tetragonal lead titanate (P4mm, no. 99) | r²SCAN | computed least direct gap with spin-orbit coupling: 3.11 eV